Simulation summary

1. amorphous HfO2 with 6.7×10¹⁴ OH/cm², dimethylbis(methylcyclopentadienyl)hafnium adsorbed on a full inhibitor layer of aniline (bound by aniline + OH* → C6H6N* + H2O; 4.2 per nm²), less one molecule per cell,, at a gas pressure of 10 Pa, in a 1.19 nm² simulation cell: transition-state theory on optB88-vdW//r2SCAN+rVV10 (remark: not checked against measurements; one patch of a glass that a learned potential made; with estimated vibrations) log10(equilibrium coverage) of the molecularly adsorbed species at 250 °C, as a fraction of sites and with reactions neglected -5.3
2. amorphous Al2O3 with 7.2 × 10¹⁴ F atoms/cm², (dimethylamino)trimethylsilane adsorbed, at a gas pressure of 10 Pa, in a 1.11 nm² simulation cell: transition-state theory on HSE06-D3(BJ)//r2SCAN+rVV10 (remark: not checked against measurements; one patch of a glass that a learned potential made; the slab has a lower form) log10(equilibrium coverage) of the molecularly adsorbed species at 250 °C, as a fraction of sites and with reactions neglected 0.0
3. clean (110) facet of Mo, MoCl5 adsorbed on a full inhibitor layer of imidazole (bound by imidazole → C3H3N2* + ½ H2; 5.9 per nm²), less one molecule per cell,, at a gas pressure of 10 Pa, in a 1.54 nm² simulation cell: transition-state theory on r2SCAN+rVV10 (remark: not checked against measurements; each molecule is taken to wait as the bound ion; the adsorbed precursor is ionized, so this holds only at about one per cell; with estimated vibrations) log10(equilibrium coverage) of the molecularly adsorbed species at 400 °C, as a fraction of sites and with reactions neglected 0.0
4. clean (110) facet of W, MoOCl4 adsorbed on a full inhibitor layer of aniline (bound by aniline → C6H6N* + ½ H2; 2.0 per nm²), at a gas pressure of 10 Pa, in a 1.48 nm² simulation cell: transition-state theory on optB88-vdW//r2SCAN+rVV10 (remark: not checked against measurements; with estimated vibrations) log10(equilibrium coverage) of the molecularly adsorbed species at 400 °C, as a fraction of sites and with reactions neglected 0.0
5. amorphous SiO2 with 4.1 Si-CH3 groups/nm², methoxo(methyl)bis(methylcyclopentadienyl)hafnium adsorbed, at a gas pressure of 10 Pa, in a 1.45 nm² simulation cell: transition-state theory on ωB97M-V//r2SCAN+rVV10 (remark: not checked against measurements; one patch of a glass that a learned potential made; the slab may have a lower form) log10(equilibrium coverage) of the molecularly adsorbed species at 250 °C, as a fraction of sites and with reactions neglected -7.3
6. a-Si3N4 slab terminated by NH2 (4.3 nm⁻²) and NH (4.3 nm⁻²), tetrakis(dimethylamido)molybdenum adsorbed on a full inhibitor layer of acetic acid (bound by AcOH + NH2* → C2H3O2* + NH3; 4.3 per nm²), less one molecule per cell,, at a gas pressure of 10 Pa, in a 1.16 nm² simulation cell: transition-state theory on HSE06-D3(BJ)//r2SCAN+rVV10 (remark: not checked against measurements; one patch of a glass that a learned potential made; the slab has a lower form; with estimated vibrations) log10(equilibrium coverage) of the molecularly adsorbed species at 250 °C, as a fraction of sites and with reactions neglected -7.4
7. bare TiN(100) surface, tetrakis(dimethylamido)hafnium adsorbed on a full inhibitor layer of butanal (bound by butanal → C4H7O* + ½ H2; 5.6 per nm²), at a gas pressure of 10 Pa, in a 1.78 nm² simulation cell: transition-state theory on r2SCAN+rVV10 (remark: not checked against measurements; with estimated vibrations) log10(equilibrium coverage) of the molecularly adsorbed species at 250 °C, as a fraction of sites and with reactions neglected -9.6
8. clean (0001) facet of Ru, N,N-dimethylaniline adsorbed, at a gas pressure of 10 Pa, in a 1.01 nm² simulation cell: transition-state theory on optB88-vdW//r2SCAN+rVV10 (remark: not checked against measurements) log10(equilibrium coverage) of the molecularly adsorbed species at 250 °C, as a fraction of sites and with reactions neglected 0.0
9. clean (111) facet of Cu, tetraisopropoxohafnium adsorbed on a full inhibitor layer of butanethiol (bound by BuSH → C4H9S* + ½ H2; 6.1 per nm²), less one molecule per cell,, at a gas pressure of 10 Pa, in a 1.48 nm² simulation cell: transition-state theory on rev-vdW-DF2//r2SCAN+rVV10 (remark: not checked against measurements; with estimated vibrations) log10(equilibrium coverage) of the molecularly adsorbed species at 250 °C, as a fraction of sites and with reactions neglected -9.6
10. amorphous TiO2 with 4.1×10¹⁴ OH/cm², tricarbonyl(trimethylenemethane)ruthenium adsorbed on a full inhibitor layer of aniline (bound by aniline + OH* → C6H6N* + H2O; 2.7 per nm²), at a gas pressure of 10 Pa, in a 1.46 nm² simulation cell: transition-state theory on rev-vdW-DF2//r2SCAN+rVV10 (remark: not checked against measurements; one patch of a glass that a learned potential made; with estimated vibrations) log10(equilibrium coverage) of the molecularly adsorbed species at 250 °C, as a fraction of sites and with reactions neglected -6.8